Computed values

| compound | symmetry | functional | calculated bandgap energy [eV] |
|---|---|---|---|
| monoclinic Al$_{2}$Zn$_{3}$Te$_{6}$ | No. 5 | r²SCAN+rVV10 | 1.9 |